- AlGeTe in R3̄m: r²SCAN magnetic moment per atom 0.00 μB per atom
- CuZr₁₂C₈ in R3̄m: r²SCAN (remark: the magnetic order is undecided) magnetic moment per atom 0.11 μB per atom